First-principles data

According to HSE06 + Boltzmann transport with a constant mean free path, beta-ditantalum hydride (relaxed using the r2SCAN functional, a the shortest axis and c the longest) (remark: the same calculation in r2SCAN missed its lab check) has an effective carrier density derived from the magnitude of the averaged Hall coefficient at 295 K of 3.45 ×10²² cm⁻³ and a μ$_{H}$(295 K) per nm of mean free path of 1.92 cm²/Vs.
At the r2SCAN + Boltzmann transport with a constant mean free path level, hexagonal LuPtAs in P6$_{3}$/mmc (relaxed using the r2SCAN functional) (remark: this method missed its lab check; so anisotropic that a polycrystal's value can lie far from the mean) shows an effective carrier density derived from the magnitude of the averaged Hall coefficient at 295 K of 1.16 ×10²² cm⁻³ and a μ$_{H}$(295 K) per nm of mean free path of 1.92 cm²/Vs.
At the LAK + Boltzmann transport with a constant mean free path level, cubic potassium in Im-3m (relaxed using the r2SCAN functional) (remark: the same calculation in r2SCAN missed its lab check) shows an effective carrier density derived from the magnitude of the averaged Hall coefficient at 295 K of 1.31 ×10²² cm⁻³ and a μ$_{H}$(295 K) per nm of mean free path of 2.09 cm²/Vs.
At the PBEsol + Boltzmann transport with a constant mean free path level, SrPd2As2 in I4/mmm (r2SCAN structure) (remark: the same calculation in r2SCAN missed its lab check) shows an effective carrier density derived from the magnitude of the averaged Hall coefficient at 295 K of 18.4 ×10²² cm⁻³ and a μ$_{H}$(295 K) per nm of mean free path of 0.230 cm²/Vs.
According to HSE06 + Boltzmann transport with a constant mean free path, monoclinic rhodium silicide in P2$_{1}$/c (relaxed using the r2SCAN functional, a the shortest axis and c the longest) (remark: the same calculation in r2SCAN missed its lab check; its Fermi surface is small, so slight doping could change this greatly) has an effective carrier density derived from the magnitude of the averaged Hall coefficient at 295 K of 0.268 ×10²² cm⁻³ and a μ$_{H}$(295 K) per nm of mean free path of 1.44 cm²/Vs.
According to r2SCAN with spin–orbit coupling + Boltzmann transport with a constant mean free path, tetragonal Nb$_{2}$OsB$_{2}$ in P4/mnc (relaxed using the r2SCAN functional) (remark: the same calculation in r2SCAN missed its lab check) has an effective carrier density derived from the magnitude of the averaged Hall coefficient at 295 K of 5.65 ×10²² cm⁻³ and a μ$_{H}$(295 K) per nm of mean free path of 0.552 cm²/Vs.
At the r2SCAN with spin–orbit coupling + Boltzmann transport with a constant mean free path level, hexagonal Hf$_{5}$CuPb$_{3}$ in P6$_{3}$/mcm (relaxed using the r2SCAN functional) (remark: the same calculation in r2SCAN missed its lab check; may not be converged; so anisotropic that a polycrystal's value can lie far from the mean) shows an effective carrier density derived from the magnitude of the averaged Hall coefficient at 295 K of 13.0 ×10²² cm⁻³ and a μ$_{H}$(295 K) per nm of mean free path of 0.227 cm²/Vs.
At the HSE06 + Boltzmann transport with a constant mean free path level, Nb3B3C in Cmcm (r2SCAN structure, axes c < a < b) (remark: the same calculation in r2SCAN missed its lab check; so anisotropic that a polycrystal's value can lie far from the mean) shows an effective carrier density derived from the magnitude of the averaged Hall coefficient at 295 K of 1.37 ×10²² cm⁻³ and a μ$_{H}$(295 K) per nm of mean free path of 2.72 cm²/Vs.
According to HSE06 + Boltzmann transport with a constant mean free path, WC-type niobium nitride (relaxed using the r2SCAN functional) (remark: the same calculation in r2SCAN missed its lab check; its Fermi surface is small, so slight doping could change this greatly) has an effective carrier density derived from the magnitude of the averaged Hall coefficient at 295 K of 0.0793 ×10²² cm⁻³ and a μ$_{H}$(295 K) per nm of mean free path of 3.37 cm²/Vs.
According to LAK + Boltzmann transport with a constant mean free path, YPdGa in Pnma (r2SCAN structure, axes b < a < c) (remark: the same calculation in r2SCAN missed its lab check) has an effective carrier density derived from the magnitude of the averaged Hall coefficient at 295 K of 3.45 ×10²² cm⁻³ and a μ$_{H}$(295 K) per nm of mean free path of 1.12 cm²/Vs.
According to PBEsol + Boltzmann transport with a constant mean free path, orthorhombic V$_{3}$CAs in Cmcm (structure optimized with r2SCAN, axes chosen so that b > c > a) (remark: the same calculation in r2SCAN missed its lab check) has an effective carrier density derived from the magnitude of the averaged Hall coefficient at 295 K of 4.14 ×10²² cm⁻³ and a μ$_{H}$(295 K) per nm of mean free path of 1.24 cm²/Vs.
According to PBEsol + Boltzmann transport with a constant mean free path, Rh$_{3}$In$_{2}$S$_{2}$ shandite (relaxed using the r2SCAN functional) (remark: the same calculation in r2SCAN missed its lab check) has an effective carrier density derived from the magnitude of the averaged Hall coefficient at 295 K of 1.26 ×10²² cm⁻³ and a μ$_{H}$(295 K) per nm of mean free path of 2.48 cm²/Vs.
According to PBEsol + Boltzmann transport with a constant mean free path, orthorhombic YCoAl$_{2}$ in Cmcm (structure optimized with r2SCAN, axes chosen so that b > c > a) (remark: the same calculation in r2SCAN missed its lab check) has an effective carrier density derived from the magnitude of the averaged Hall coefficient at 295 K of 5.18 ×10²² cm⁻³ and a μ$_{H}$(295 K) per nm of mean free path of 0.922 cm²/Vs.
At the LAK + Boltzmann transport with a constant mean free path level, tetragonal Pd$_{8}$In$_{2}$Se in P4/mmm (relaxed using the r2SCAN functional) (remark: the same calculation in r2SCAN missed its lab check) shows an effective carrier density derived from the magnitude of the averaged Hall coefficient at 295 K of 2.14 ×10²² cm⁻³ and a μ$_{H}$(295 K) per nm of mean free path of 1.18 cm²/Vs.
According to LAK + Boltzmann transport with a constant mean free path, orthorhombic molybdenum nickel boride (relaxed using the r2SCAN functional, a the shortest axis and c the longest) (remark: the same calculation in r2SCAN missed its lab check) has an effective carrier density derived from the magnitude of the averaged Hall coefficient at 295 K of 10.6 ×10²² cm⁻³ and a μ$_{H}$(295 K) per nm of mean free path of 0.346 cm²/Vs.
At the r2SCAN with spin–orbit coupling + Boltzmann transport with a constant mean free path level, tetragonal Sc$_{2}$Ir$_{5}$SiB$_{2}$ in P4/mbm (relaxed using the r2SCAN functional) (remark: the same calculation in r2SCAN missed its lab check; so anisotropic that a polycrystal's value can lie far from the mean) shows an effective carrier density derived from the magnitude of the averaged Hall coefficient at 295 K of 0.740 ×10²² cm⁻³ and a μ$_{H}$(295 K) per nm of mean free path of 3.59 cm²/Vs.
At the r2SCAN + Boltzmann transport with a constant mean free path level, CaPtCd in Pnma (r2SCAN structure, axes b < a < c) (remark: this method missed its lab check; the bands' parts of the mean Hall coefficient nearly cancel, so unequal scattering could change even its sign) shows an effective carrier density derived from the magnitude of the averaged Hall coefficient at 295 K of 4.03 ×10²² cm⁻³ and a μ$_{H}$(295 K) per nm of mean free path of 0.883 cm²/Vs.
At the HSE06 + Boltzmann transport with a constant mean free path level, tetragonal LaRhAs in I4$_{1}$md (relaxed using the r2SCAN functional) (remark: the same calculation in r2SCAN missed its lab check) shows an effective carrier density derived from the magnitude of the averaged Hall coefficient at 295 K of 1.95 ×10²² cm⁻³ and a μ$_{H}$(295 K) per nm of mean free path of 1.46 cm²/Vs.
At the r2SCAN + Boltzmann transport with a constant mean free path level, BaIr2P2 in I4/mmm (r2SCAN structure) (remark: this method missed its lab check) shows an effective carrier density derived from the magnitude of the averaged Hall coefficient at 295 K of 14.1 ×10²² cm⁻³ and a μ$_{H}$(295 K) per nm of mean free path of 0.294 cm²/Vs.
According to LAK + Boltzmann transport with a constant mean free path, tetragonal LaRh$_{2}$P$_{2}$ in P4/nmm (relaxed using the r2SCAN functional) (remark: the same calculation in r2SCAN missed its lab check; so anisotropic that a polycrystal's value can lie far from the mean) has an effective carrier density derived from the magnitude of the averaged Hall coefficient at 295 K of 1.29 ×10²² cm⁻³ and a μ$_{H}$(295 K) per nm of mean free path of 2.50 cm²/Vs.
According to r2SCAN + Boltzmann transport with a constant mean free path, VRh3 in Pm-3m (r2SCAN structure) (remark: this method missed its lab check; the bands' parts of the mean Hall coefficient nearly cancel, so unequal scattering could change even its sign) has an effective carrier density derived from the magnitude of the averaged Hall coefficient at 295 K of 9.18 ×10²² cm⁻³ and a μ$_{H}$(295 K) per nm of mean free path of 0.733 cm²/Vs.
According to r2SCAN + Boltzmann transport with a constant mean free path, orthorhombic Y$_{2}$Pt in Pnma (r2SCAN-relaxed structure, b < a < c) (remark: this method missed its lab check; the bands' parts of the mean Hall coefficient nearly cancel, so unequal scattering could change even its sign; so anisotropic that a polycrystal's value can lie far from the mean) has an effective carrier density derived from the magnitude of the averaged Hall coefficient at 295 K of 12.6 ×10²² cm⁻³ and a μ$_{H}$(295 K) per nm of mean free path of 0.231 cm²/Vs.
According to r2SCAN with spin–orbit coupling + Boltzmann transport with a constant mean free path, cubic tantalum dihydride in Fm-3m (relaxed using the r2SCAN functional) (remark: the same calculation in r2SCAN missed its lab check) has an effective carrier density derived from the magnitude of the averaged Hall coefficient at 295 K of 3.69 ×10²² cm⁻³ and a μ$_{H}$(295 K) per nm of mean free path of 2.25 cm²/Vs.
According to LAK + Boltzmann transport with a constant mean free path, hexagonal Lu$_{5}$In$_{3}$ in P6$_{3}$/mcm (relaxed using the r2SCAN functional) (remark: the same calculation in r2SCAN missed its lab check; a lower, magnetic state may exist) has an effective carrier density derived from the magnitude of the averaged Hall coefficient at 295 K of 3.22 ×10²² cm⁻³ and a μ$_{H}$(295 K) per nm of mean free path of 0.789 cm²/Vs.